First-principles data

According to r2SCAN on HSE06 geometries, the vacancy–Ti complex (V_O–Ti_Zr) in baddeleyite (zirconium dioxide) (charge -1, spin 1/2, on the O site with 3 Zr at a mean 2.09 Å, about C1 symmetry, nucleus: Zr with 6 O at 2.04 to 2.29 Å, 3.36 Å from the atom with the most spin) (remark: not checked against measurements; the sign means little, as η is near 1) has a ⁹¹Zr nuclear quadrupole coupling constant (NQCC) of 32.3 MHz. According to HSE, Hf-site Rh (Rh_Hf) in ordered Hf0.5Zr0.5O2 [Pc] (polar orthorhombic phase, Hf and Zr in alternate (001) planes, charge 0, spin 1/2, about C1 symmetry, nucleus: Zr with 7 O at 2.06 to 2.29 Å, 3.62 Å from the atom with the most spin) (remark: not checked against measurements) has a ⁹¹Zr nuclear quadrupole coupling constant (NQCC) of 16.3 MHz and a nuclear quadrupole coupling asymmetry η of 0.76.